Calculated properties

compound & symmetry & case & functional & remark & result \\
\hline
Ru(0001) + 1.0 Br nm⁻² (terrace) & - & etch step *RuBr + *Br → RuBr2(g) (the Ru is an adatom, and takes Br from the terrace), 1.01 nm² cell & r2SCAN+rVV10 & the open-shell product is less sure & ΔZPE of reaction with the products at infinite separation -0.04 eV \\
amorphous phase of In-Ga-Zn-O with 2:1:1 cation stoichiometry & - & Ga atom (bonded to 4 O at 1.82 to 1.87 Å), defect-free, quenched sample 5 & r2SCAN with semicore states & such values missed their lab check; a learned potential made the glass & ⁷¹Ga QCC (C_Q) -7.0 MHz \\
4H-silicon carbide & - & $\mathrm{Cr_{C}}$ defect, 4H polytype, quasi-cubic (k) C site, charge +1, 3 unpaired electrons, Cr relaxed off the site, like an interstitial beside a vacancy & PBEsol & from a small supercell, whose images affect the defect strongly & minimum chromium–carbon separation within the combined coordination environment of Cr and its starting site 2.10 Å; k$_{stretch}$(Cr–C) for the C closest to Cr among those adjacent to it or to its initial site 7.0 eV/Å²; length of each of the 2nd through 3rd shortest Cr–C contacts, counting neighbors of Cr and of its unrelaxed position 2.12 Å; spring constant for stretching between chromium and each of the 2nd through 3rd closest carbon atoms adjacent to it or to its initial position 6.0 eV/Å²; Cr–Si distance for the 2 nearest Si atoms among the neighbors of Cr and of its initial site 2.19 Å; spring constant for stretching between chromium and each of the 2 closest silicon atoms adjacent to it or to its initial position 13.2 eV/Å² \\
amorphous phase of In-Ga-Zn-O with 2:1:3 cation stoichiometry & - & O atom (bonded to 3 In and 1 Zn; to 2 In and 1 Zn without the defect; 2.62 Å from the defect) at an O vacancy holding two H (charge 0; as two H on metals; the missing O was bonded to 1 In and 2 Zn; nearest metals Zn at 2.2 Å, In at 2.2 Å, Zn at 2.4 Å, In at 2.9 Å and Zn at 3.2 Å) & HSE06 on r2SCAN geometries & such values missed their lab check; a learned potential made the glass & ¹⁷O quadrupole coupling C_Q (eQV_zz/h) 3.73 MHz \\
Al(CH$_3$)$_2$ClF(a) → Al(CH$_3$)$_2$F(a) + Cl(a) on IrAl(110)-Al/Ir & - & - & r2SCAN+rVV10//rev-vdW-DF2 & this method puts whole depositions too far uphill & reaction energy E$_{rxn}$, non-interacting separate adsorbates -0.35 eV \\
β-silicon nitride & #176 & $\mathrm{Ti_{Si}}$ defect, charge -1, spin 1/2, about Cs symmetry, nucleus: Si with 4 N at 1.73 to 1.74 Å, 4.58 Å from the atom with the most spin & PBEsol on HSE06 geometries & the isotropic part lacks core polarization & ²⁹Si Fermi contact term -19.6 MHz; anisotropic ²⁹Si hyperfine constant b (A∥ = a + 2b) -0.93 MHz \\
anion fragmentation (VO(NH$_2$)$_3$⁻ → VO(NH$_2$)$_2$ + NH$_2$⁻, gas phase) & - & - & ωB97M-V//ωB97X-D3(BJ) & not checked against measurements; unsure, as CCSD(T) disagrees & dissociation energy (T = 0 K) 3.48 eV \\
the gas-phase ion-pair formation e⁻ + Zn(NHMe)2 → Zn(NHMe)⁻ + NHMe⁺ (rearranged) + e⁻ & - & - & PBE0-D3(BJ)//ωB97X-D3(BJ) & not checked against measurements & thermochemical threshold at 0 K 8.01 eV \\